First-principles data

- Mo₃Se₅TaTe₃ (Pm): revTPSS (remark: doubtful: it includes the strain energy of another functional's geometry) formation energy -0.55 eV/atom
- CdHgSe2 (Pmn21): PBEsol+D3 (remark: doubtful: this method may have relaxed the cell to another structure than the given one) lowest optical phonon at the zone centre (negative if imaginary) 16.33 cm⁻¹
- 2H-silicon carbide, under uniaxial strain of +2.4% in the [11̄00] direction, other dimensions fixed: GW (G0W0@PBE) computed band gap 3.14 eV [experiment: unstrained SiC (2H, P63mc): band gap 3.2 eV]
- Cr₂Fe₂O₉Sb₂ (P2₁/c): r2SCAN magnetic moment 0.00 μB/atom
- InAl3O6 (R3): PBEsol (remark: doubtful) hole mass (harmonic mean over directions) 2.058 m_e
- HfO₈Ti₃ (C222), -3% biaxial strain parallel to (001): PET-OMat-S (machine-learned potential) energy relative to the unstrained cell 14.34 meV/atom, mean in-plane stress, positive in tension -6.265 GPa
- Co₃MoRu₃Ti (P4mm): r2SCAN lattice constant a 3.700 Å, lattice constant c 7.411 Å, density 10.21 g/cm³, mean distance to the nearest neighbour 2.555 Å, shortest distance from Co to its first shell of neighbours 2.510 Å, longest distance from Co to its first shell of neighbours 2.617 Å
- HfO₈TiZr₂ (P4̄2m), uniaxially strained by -1.5% along [001]: r2SCAN electron effective mass 2.12 m_e
- NiRuSiSn (Pmn2₁), +0.8% biaxial strain parallel to (100): PBE longest distance from Ru to its first shell of neighbours 2.408 Å, strain normal to the (100) plane -1.046 %
- C₅Si₃W₂ (I4̄m2): PET-OMAD-S (machine-learned potential) bulk modulus 229 GPa
- HfO₆RuSr₂ (P4/mmm): PBE magnetic moment 0.20 μB/atom
- ClHOZr (Pmm2): BLYP density of states within about 0.2 eV of the Fermi level 0.683 states/eV per atom, mean Fermi velocity 1.936 10⁵ m/s